DFT results

orthorhombic Rh6MnSc (space group Pmmm) | r2SCAN meta-GGA | N(E) within ~0.4 eV of EF 0.984 states/eV per atom | highest spin magnetic moment among all atomic sites 3.862 μ_B
trigonal Bi2Pd6Sr3Sb (space group P-3m1), neutral Sb antisite on the Bi site, calculated in a cell of 36 atoms | r2SCAN meta-GGA | N(E) within ~0.4 eV of EF 0.323 states/eV per atom
Ag7Cu2 (space group C2/m) | DFT (PBEsol) (remark: doubtful) | N(E) within ~0.4 eV of EF 0.257 states/eV per atom
Mg2RuCoSb2 (space group C2/c), Cu substituting for Co, 1 in 4 | BEEF-vdW | N(E) within ~0.4 eV of EF 0.590 states/eV per atom | spin polarization near the Fermi level -2.45 % | total spin moment ms of the cell 1.181 μ_B | highest spin magnetic moment among all atomic sites 0.640 μ_B
cubic GaCr6As (space group Pm-3) | TM | N(E) within ~0.4 eV of EF 0.749 states/eV per atom
monoclinic HgZnSn4Pb2Se8 (space group C2/m) | HSE06 hybrid DFT | N(E) within ~0.4 eV of EF 0.121 states/eV per atom
monoclinic Ta3Zr2Si4 (space group P21/c) | vdW-DF3-opt1 | N(E) within ~0.4 eV of EF 0.356 states/eV per atom
orthorhombic Cu2NiCo2Ru3 (space group C222), Au substitutional on Co (site 2 of 2), on 1 of 8 sublattice sites | r2SCAN meta-GGA | N(E) within ~0.4 eV of EF 1.002 states/eV per atom | spin polarization near the Fermi level -15.92 % | total spin moment ms of the cell 23.44 μ_B | highest spin magnetic moment among all atomic sites 1.961 μ_B
SrCaBi6 (space group P4/mmm), Y substituting for Sr, 1 in 4 | r2SCAN+rVV10 (remark: doubtful) | N(E) within ~0.4 eV of EF 0.526 states/eV per atom
hexagonal Mo3TiSe8 (space group P-6m2) | r2SCAN+D3(BJ) | N(E) within ~0.4 eV of EF 0.154 states/eV per atom
monoclinic Sn3CdPbTe5 (space group Cm) | r2SCAN meta-GGA | N(E) within ~0.4 eV of EF 0.152 states/eV per atom
trigonal PdMg5 (space group P31m), neutral vacant Mg site (next to 10 Mg and 2 Pd), calculated in a cell of 72 atoms | DFT (PBEsol) | N(E) within ~0.4 eV of EF 0.397 states/eV per atom
hexagonal BaGe2 (space group P6/mmm) | vdW-DF-C09 (remark: doubtful) | N(E) within ~0.4 eV of EF 0.531 states/eV per atom
B11 TiAg (space group P4/nmm), Ni substituting for Ag, 6.25% Ni | HSE06 hybrid DFT | N(E) within ~0.4 eV of EF 0.306 states/eV per atom
Zr3In (space group P63/mmc), neutral Zr-on-In antisite (site 1 of 2), 32-atom cell | HISS (remark: doubtful: the average over energy may be far from the value at the Fermi level itself, and can even change the other way) | N(E) within ~0.4 eV of EF 0.724 states/eV per atom
tetragonal Sn2Ag (space group I4/mmm), Ga substitutional on Sn, on 1 of 18 sublattice sites | DFT (PBEsol) (remark: doubtful: it relaxed to a cell whose proportions differ from the given one's by over 8%) | N(E) within ~0.4 eV of EF 0.395 states/eV per atom
orthorhombic Ir2FeCr (space group Pmm2), W substitutional on Cr, on 1 of 8 sublattice sites | DFT (PBEsol) (remark: doubtful) | N(E) within ~0.4 eV of EF 0.879 states/eV per atom | spin polarization near the Fermi level 2.04 % | total spin moment ms of the cell 1.848 μ_B | highest spin magnetic moment among all atomic sites 1.514 μ_B
hexagonal Zn2Pd3Hf3 (space group P63/mcm) | HSEsol (remark: doubtful: the average over energy may be far from the value at the Fermi level itself, and can even change the other way) | N(E) within ~0.4 eV of EF 0.509 states/eV per atom
tetragonal ZnRh2Mg2 (space group P4/mbm), neutral vacant Zn site, calculated in a cell of 40 atoms | r2SCAN+SOC | N(E) within ~0.4 eV of EF 0.575 states/eV per atom
rhombohedral Sc8As3Te3Se (space group R-3m), neutral Se antisite on the As site, calculated in a cell of 30 atoms | DFT (PBEsol) | N(E) within ~0.4 eV of EF 0.545 states/eV per atom
cubic CuBaSi (space group P213) | r2SCAN+SOC | N(E) within ~0.4 eV of EF 0.535 states/eV per atom
hexagonal Co3RuNb2 (space group P63/mmc), Pd substitutional on Ru, on 1 of 6 sublattice sites | r2SCAN+rVV10 | N(E) within ~0.4 eV of EF 1.096 states/eV per atom | spin polarization near the Fermi level -9.55 % | total spin moment ms of the cell 28.94 μ_B | highest spin magnetic moment among all atomic sites 1.766 μ_B
monoclinic Ga2Ni3La2 (space group P21/m), In substitutional on Ga, on 1 of 8 sublattice sites | r2SCAN meta-GGA | N(E) within ~0.4 eV of EF 0.661 states/eV per atom
trigonal Ti3HfC2 (space group P-3m1), neutral vacant C site (next to 6 Ti), calculated in a cell of 36 atoms | HSE06 hybrid DFT | N(E) within ~0.4 eV of EF 0.543 states/eV per atom